Within PBEsol, Ti3Al5 (Cmmm) is found to have an enthalpy of formation of -0.4 eV per atom.